DFT results

compound & space group & case & theory & remark & result \\
\hline
AlNbC$_{2}$(11-20) surface & R-3m, #166 & d$_{slab}$ = 4.7 Å & DFT (PBEsol) & - & electronic density of states near the Fermi level (within about 0.2 eV) 0.434 states/eV per atom \\
FeAlGe(001) surface & P4/nmm, #129 & d$_{slab}$ = 21.9 Å & r²SCAN+rVV10 & - & electronic density of states near the Fermi level (within about 0.2 eV) 0.501 states/eV per atom \\
LaTiNi2Ge2 & P-3m1 & (11-20) surface, 8.2 Å film & r²SCAN+rVV10 & - & electronic density of states near the Fermi level (within about 0.2 eV) 0.862 states/eV per atom \\
MgAgCu$_{2}$(100) surface & I4/mmm, #139 & d$_{slab}$ = 9.6 Å & r2SCAN meta-GGA & - & electronic density of states near the Fermi level (within about 0.2 eV) 0.413 states/eV per atom \\
Hf$_{3}$SiC(110) surface & Cmcm, #63 & d$_{slab}$ = 9.7 Å & rev-vdW-DF2 & - & electronic density of states near the Fermi level (within about 0.2 eV) 0.597 states/eV per atom \\
SrCa$_{2}$Au$_{3}$(101) surface & P4/mmm, #123 & d$_{slab}$ = 6.9 Å & rev-vdW-DF2 & - & electronic density of states near the Fermi level (within about 0.2 eV) 0.551 states/eV per atom \\
MgY$_{2}$(001) surface & Cmcm, #63 & d$_{slab}$ = 8.1 Å & SG4 & - & electronic density of states near the Fermi level (within about 0.2 eV) 1.581 states/eV per atom \\
YCo$_{2}$BGe & - & film with its surfaces parallel to the (100) planes, ~7 Å thick, indexed on the ordered crystal's axes & r2SCAN meta-GGA & - & electronic density of states near the Fermi level (within about 0.2 eV) 0.464 states/eV per atom \\
Fe$_{2}$CoPdNi$_{2}$ & - & film with its surfaces parallel to the (100) planes, ~11 Å thick, indexed on the ordered crystal's axes & DFT (PBEsol) & - & electronic density of states near the Fermi level (within about 0.2 eV) 1.027 states/eV per atom; spin polarization P close to the Fermi level -64.35 %; largest local spin magnetic moment μ$_{spin}$ 2.975 μB \\
VMn$_{3}$Te$_{8}$ & R-3m, #166 & isolated sheet, 2L & r²SCAN+rVV10 & - & electronic density of states near the Fermi level (within about 0.2 eV) 0.404 states/eV per atom; spin polarization P close to the Fermi level 70.59 %; largest local spin magnetic moment μ$_{spin}$ 3.631 μB \\
HfTiAsP & P-3m1 & - & r2SCAN meta-GGA & - & electronic density of states near the Fermi level (within about 0.2 eV) 0.299 states/eV per atom; Voigt–Reuss–Hill shear modulus 86.94 GPa; modulus of elasticity (Hill average) 215.7 GPa; elastic tensor component C$_{11}$ 218.5 GPa; elastic tensor component C$_{12}$ 87.93 GPa; elastic tensor component C$_{13}$ 96.99 GPa \\
Y$_{2}$Co$_{2}$Ga(100) surface & Cmmm, #65 & d$_{slab}$ = 7.4 Å & HSE06 hybrid DFT & - & electronic density of states near the Fermi level (within about 0.2 eV) 0.431 states/eV per atom; spin polarization P close to the Fermi level 17.09 %; largest local spin magnetic moment μ$_{spin}$ 1.724 μB \\
Pd5Au & C2/m & (010) surface, 16.6 Å film & optB88-vdW & doubtful & electronic density of states near the Fermi level (within about 0.2 eV) 1.963 states/eV per atom \\
YScSb2 & Pmmn & (100) surface, 8.4 Å film & DFT (PBEsol) & - & electronic density of states near the Fermi level (within about 0.2 eV) 0.325 states/eV per atom \\
Zr$_{3}$VIn$_{2}$C$_{2}$ & P3m1, #156 & - & TASK & - & electronic density of states near the Fermi level (within about 0.2 eV) 0.347 states/eV per atom \\
Sc$_{4}$Ga$_{2}$O & - & film with its surfaces parallel to the (100) planes, around 8 Å in thickness, indices relative to the ordered structure's axes, outermost Sc exchanged for Al & optB88-vdW & - & electronic density of states near the Fermi level (within about 0.2 eV) 0.692 states/eV per atom \\